DFT results

the tetragonal CaO2(001)/tetragonal Zr3GeO8(001) interface was studied in r²SCAN+rVV10 with HSE06 band edges, where its valence band offset Ev(CaO2) − Ev(Zr3GeO8) equals 1.65 eV and its conduction band offset Ec(CaO2) − Ec(Zr3GeO8) equals 1.04 eV.

the tetragonal ZrO2(100)/monoclinic Lu2SiO5(20-1) interface was studied in r²SCAN+rVV10 with HSE06 band edges, where its valence band offset Ev(ZrO2) − Ev(Lu2SiO5) equals -0.201 eV and its conduction band offset Ec(ZrO2) − Ec(Lu2SiO5) equals -1.02 eV.